Computed values

Calculations on monoclinic O5Sc2Sr2 [#14] with DFT (r2SCAN) yield a theoretical density of 4.52 g/cc, an E_compound − E_competing phases of 24 meV atom⁻¹ and a cohesive energy per atom of 6.35 eV atom⁻¹.
With DFT (r2SCAN), we obtain for Ca5LaCo6N6 [C222] a theoretical density of 4.71 g/cc, an E_compound − E_competing phases of 32 meV atom⁻¹, a cohesive energy per atom of 4.70 eV atom⁻¹ and a DOS at the Fermi level of 0.34 per eV per atom.
Calculations on NbRuIn2Sn3 [P-421m] with DFT (r2SCAN) yield a theoretical density of 8.39 g/cc, an E_compound − E_competing phases of 126 meV atom⁻¹, a cohesive energy per atom of 3.95 eV atom⁻¹ and a DOS at the Fermi level of 0.49 per eV per atom.
Calculations on tetragonal CN2Y4 [#91] with r2SCAN+rVV10 yield a theoretical density of 5.26 g/cc, an E_compound − E_competing phases of 45 meV atom⁻¹, a cohesive energy per atom of 6.25 eV atom⁻¹ and a DOS at the Fermi level of 0.26 per eV per atom.
Calculations on monoclinic AlAs3CdGe [#4] with r2SCAN+rVV10 yield a theoretical density of 5.01 g/cc and a cohesive energy per atom of 3.33 eV atom⁻¹.
Calculations on monoclinic SbSe3 [#5] with r2SCAN+rVV10 yield a theoretical density of 5.75 g/cc, an E_compound − E_competing phases of 95 meV atom⁻¹, a cohesive energy per atom of 2.81 eV atom⁻¹ and a DOS at the Fermi level of 0.00 per eV per atom.
With DFT (r2SCAN), we obtain for AcS2 [Pnma] a theoretical density of 6.31 g/cc, an E_compound − E_competing phases of -60 meV atom⁻¹ and a cohesive energy per atom of 5.31 eV atom⁻¹.
With r2SCAN+U, we obtain for orthorhombic Mn5O12Si [#65] a theoretical density of 5.08 g/cc and an E_compound − E_competing phases of 40 meV atom⁻¹.